Calculated properties

transition-state theory on optB88-vdW//r2SCAN+rVV10 (no better than guessing on published processes) predicts that the initial uptake of dimethylbis(methylcyclopentadienyl)hafnium with no inhibitor on disordered RuO2 layer on Ru(0001), with 3.8 OH per nm² (a model of ruthenium's native oxide) versus amorphous SiO2 with 4.1 OH per nm² (precursor at 10 Pa) (remark: r2SCAN+rVV10 missed its lab check on sticking probabilities; first steps on ideal surfaces, not a film's selectivity; one patch of a glass that a learned potential made; the slab has a lower form; this approach missed its lab check on selectivity; uptake on oxidised Ru may be too high) has a decimal log of the ratio of uptake rates on oxidized Ru and on SiO2 at 150 °C of 0.0, a decimal log of the ratio of uptake rates on oxidized Ru and on SiO2 at 250 °C of 0.1 and a decimal log of the ratio of uptake rates on oxidized Ru and on SiO2 at 350 °C of 0.4.